## GeSeS in P21/c, (100) surface, ending in SeS over Ge
r²SCAN+rVV10 results
surface energy: 0.1 J m⁻²

## rhombohedral lanthanum aluminium oxide in No. 167, (11-20)-oriented surface, 2 O termination above O
DFT-r2SCAN results
energy of filled surface states above the top of the valence band: 0.27 eV
half the trace of the surface stress tensor (tensile positive): 1.4 N/m

## NbIrSi in Pnma, (100) surface, ending in Nb over Ir
DFT-r2SCAN results
displacement of surface niobium atoms away from the middle of the slab: -0.28 Å

## tetragonal germanium(IV) oxide, As_Ge-Va_Ge pair
PBE0 results
remark: As_Ge–v_Ge(+1) can rearrange into a lower defect; the host may rearrange around As_Ge–v_Ge(+1); As_Ge–v_Ge can rearrange into a lower defect; v_Ge(0) can rearrange into a lower defect; the host may rearrange around v_Ge(0); v_Ge can rearrange into a lower defect
binding energy of the complex for (As_Ge-Va_Ge)[+1] formed from As_Ge[+1] + Va_Ge[0] (isolated defects minus complex): 0.41 eV

## Zn2Ge3O8 in P4332, neutral Ge vacancy, Ge-rich
DFT-r2SCAN results
E_form: 9.8 eV

## Pr2AlGe6 in No. 12, (11-1)-oriented surface, 2 Ge termination above Al
DFT-r2SCAN results
work function: 4.3 eV

## ZnxCd1−xTiO3 (x = 0.5) in No. 148, statistically disordered mixed crystal
DFT-r2SCAN results
avg. NN spacing (Zn–O): 2.17 Å
avg. NN spacing (Cd–O): 2.29 Å

## Sc4PdPt2 in No. 166, (10-11)-oriented surface, Sc termination above Pt, Sc and Pd
DFT-r2SCAN results
work function: 3.2 eV